Zr3Te2Se (space group C2/m, no. 12) by r²SCAN+D3(BJ) → mean distance from the Zr site to its 9 nearest neighbours 3.041 Å